First-principles data

## amorphous Si3N4 with 4.3 NH2 and 4.3 NH per nm², reaction N-H* + InMe3 → N-InMe2* + CH4 (first ligand exchange), 1.16 nm² cell
HSE06-D3(BJ)//r²SCAN+rVV10 results
remark: its edge-sharing tetrahedra may be unusually reactive; one patch of a glass that a learned potential made
calculated energy gap of the reacted thin slab including surface states once any gaseous product has left: 4.22 eV
E<sub>HOMO</sub> − E<sub>vac</sub> of the slab after the reaction step with any gaseous product removed: -5.35 eV
energy of the slab's lowest unoccupied state relative to the vacuum level after reaction and removal of any gas-phase product: -1.12 eV

## fluorine-covered α-cristobalite SiO<sub>2</sub>(101) at 4.9 F atoms/nm², etch step (*O)2SiF2 + CF3(g) → (*O)SiF2(CF3) + *O• (CF3• breaking the Si-O back bond, from the Si side; once the site has reacted with 1 HF), computational cell spanning 1.63 nm² in the surface plane
HSE06-D3(BJ)//r²SCAN+rVV10 results
calculated thin-slab energy gap before the reaction step, taking surface states into account: 8.18 eV
E<sub>HOMO</sub> − E<sub>vac</sub> of the slab before reaction: -10.20 eV
slab conduction band minimum (CBM) including surface states, relative to vacuum, before reaction: -2.02 eV
calculated bandgap of the thin slab with surface states in the adsorbed-product configuration: 3.53 eV